Task: estimate the HSE result for an O vacancy (charge +1; the missing O was bonded to 1 In and 3 Ga; nearest metals Ga at 2.0 Å, Ga at 2.3 Å, Ga at 2.4 Å, In at 2.5 Å and Ga at 3.7 Å) in amorphous form of InGaZnO4 (remark: not checked against measurements; a learned potential made the glass; it may ionize in a larger cell).
Answer: E(q) − [E(q+1) + E(q−1)]/2 (positive means charge state q is never stable) 0.44 eV